Simulation summary

Task: estimate the r²SCAN result for the (001) surface of Zr3Zn2O in P4132 (7.2 Å film).
Answer: density of states within about 0.2 eV of the Fermi energy 0.708 states/eV per atom

Task: estimate the HISS result for Fe8Sn in I4/mmm.
Answer: calculated energy band gap 0.00 eV

Task: estimate the HSE result for ScZrRh2 in Fm-3m.
Answer: density of states within about 0.4 eV of the Fermi energy 0.615 states/eV per atom

Q: What does r²SCAN give for Ag3Br3Cl2 in Cm?
A: The formation energy from the elements is -0.52 eV/atom.

Q: What does PET-MAD-S 1.6 (machine-learned potential) give for BeZn3S4 in P-43m?
A: The formation energy from the elements is -1.07 eV/atom.

Q: What does r2SCAN+SOC give for the (100) surface of CaSc2Pd2 in P4/mbm (11.7 Å film) (remark: doubtful: it includes the strain energy of another functional's geometry)?
A: The surface formation energy is 1.15 J/m².

Task: estimate the HSE result for the (10-10) surface of NbPdSi in P-62m (14.8 Å film).
Answer: work function φ 4.31 eV

Task: estimate the r2SCAN+D3(BJ)+SOC result for Hf2NbAg in P4/mmm.
Answer: density of states within about 0.2 eV of the Fermi energy 0.957 states/eV per atom and average Fermi velocity 3.702 10⁵ m/s

Task: estimate the HSE result for the (010) surface of Sc5ZrN6 in C2/m (14.3 Å film).
Answer: density of states within about 0.2 eV of the Fermi energy 0.137 states/eV per atom

Q: What does r2SCAN+D3(BJ) give for YNbN2O in Pmc21?
A: The volume per atom is 12.9 Å³ per atom.

Q: What does GGA-PBEsol give for TiMoC in I41md?
A: The formation energy from the elements is -0.45 eV/atom.

Task: estimate the r²SCAN result for In3GaAl4N8 in Cm.
Answer: a 22.12 Å, lattice parameter b 3.261 Å and unit-cell edge length c 5.680 Å

Task: estimate the GGA-PBEsol result for the Cu(Ga) defect in MAX-phase Ti2GaC (25% Cu).
Answer: density of states within about 0.4 eV of the Fermi energy 0.508 states/eV per atom

Q: What does r²SCAN give for the (001) surface of SrN in C2/m (6.6 Å film)?
A: The density of states within about 0.2 eV of the Fermi energy is 0.730 states/eV per atom.

Task: estimate the r2SCAN+D3(BJ) result for Ta2ZnBr2Cl4 in C2/m (remark: doubtful: the average over energy may be far from the value at the Fermi level itself, and can even change the other way).
Answer: density of states within about 0.4 eV of the Fermi energy 0.243 states/eV per atom

Task: estimate the GGA-PBEsol result for HgPbSn4TeSSe4 in Cmmm.
Answer: density of states within about 0.4 eV of the Fermi energy 0.246 states/eV per atom